Computed values

Compound; Space group; System; Theory; Remark; Result
trigonal DyAl₃Cl₁₂; P3₁12; oxygen at the chlorine position (O_Cl), Wyckoff position 6c at (0.28, 0.13, 0.38); r2SCAN+rVV10 with HSE06 band edges; -; "unpaired electrons (charge +1) 0.00; unpaired electrons (charge 0) 1; unpaired electrons (charge -1) 0.00"
tetragonal MgGa₂GeN₄; I4̄2m; germanium vacancy defect (v_Ge); r2SCAN with HSE06 band edges; further charges may be stable; "unpaired electrons (charge -2) 2; unpaired electrons (charge -3) 1"